Calculations on an O atom (neighbours Ga at 1.86 Å (which has 4 O), In at 2.08 Å (4 O), In at 2.12 Å (5 O); 2.5 Å from the defect) at an O vacancy (charge +1; the missing O was bonded to 1 In and 2 Zn; nearest metals Zn at 2.0 Å, In at 2.2 Å, Zn at 2.9 Å, Ga at 3.1 Å and Ga at 3.3 Å) in amorphous InGaZnO4 of low density (5.24 g/cm³) with HSE06 on r2SCAN geometries (remark: a learned potential made the glass; it may ionize in a larger cell; this form is never the stable one in HSE06) yield a s-projected atomic spin population (PAW sphere) of 0.014 electrons and a p-orbital spin population in the atom's PAW sphere of 0.029 electrons.

With LAK on r2SCAN geometries, we obtain for an O atom (neighbours Zn at 1.95 Å (which has 4 O), Zn at 1.96 Å (4 O), Zn at 2.06 Å (5 O), In at 2.08 Å (3 O); 4.86 Å from the defect) at an O vacancy holding one H (charge 0; as H on metal; the missing O was bonded to 3 Zn; nearest metals Zn at 1.6 Å, Zn at 1.7 Å, Zn at 2.8 Å, Zn at 3.1 Å and In at 3.2 Å) in In-Zn-O in the amorphous phase (In:Zn at. ratio 1:2) (remark: a learned potential made the glass; this form is never the stable one in HSE06) a s-projected atomic spin population (PAW sphere) of 0.004 electrons and a p-orbital spin population in the atom's PAW sphere of 0.070 electrons.

Calculations on an O atom (neighbours In at 2.06 Å (which has 6 O), In at 2.07 Å (6 O), In at 2.14 Å (4 O); 3.14 Å from the defect) at an O vacancy holding one H (charge 0; as H on metal; the missing O was bonded to 2 In and 1 Ga; nearest metals In at 2.0 Å, In at 2.1 Å, In at 3.4 Å, In at 3.5 Å and In at 3.7 Å) in In-Ga-O in the amorphous phase (In:Ga at. ratio 3:1) with LAK on r2SCAN geometries (remark: a learned potential made the glass; this form is never the stable one in HSE06) yield a s-projected atomic spin population (PAW sphere) of 0.007 electrons and a p-orbital spin population in the atom's PAW sphere of 0.081 electrons.

With r2SCAN meta-GGA, we obtain for an O atom (neighbours Ga at 1.84 Å (which has 3 O), Zn at 1.92 Å (4 O), Ga at 2.18 Å (5 O); 2.02 Å from the defect) at an O vacancy holding one H (charge 0; as H on metal; the missing O was bonded to 2 Ga and 1 Zn; nearest metals Zn at 1.8 Å, Ga at 1.8 Å, Ga at 2.4 Å, Ga at 3.0 Å and Ga at 3.3 Å) in Ga-Zn-O in the amorphous phase (Ga:Zn at. ratio 2:1) (remark: a learned potential made the glass; this form is never the stable one in HSE06) a s-projected atomic spin population (PAW sphere) of 0.008 electrons and a p-orbital spin population in the atom's PAW sphere of 0.116 electrons.